Simulation summary

Calculations on a neutral Ti-on-In antisite in HfTiInN [P-3m1] (32-atom cell) with hybrid DFT (HSE06) yield a density of states within about 0.4 eV of the Fermi energy of 0.400 states/eV per atom. With r2SCAN+rVV10, we obtain for a (11-20)-oriented surface of cesium lithium bismuth bromide CsLi2BiBr6 [R-3] (3.5 Å film) an E_vac − E_CBM of 5.29 eV. Calculations on the cesium manganese iodide Cs3MnI5 [I4/mcm] with AM05 yield a largest on-site spin moment of 4.255 μ_B. Calculations on a substitutional Se impurity at the Cl site in ordered Ba2AsCl0.5I0.5 [P2/m] (1 in 4) with AM05 yield a total spin magnetic moment of the cell of 0.999 μ_B and a largest on-site spin moment of 0.387 μ_B.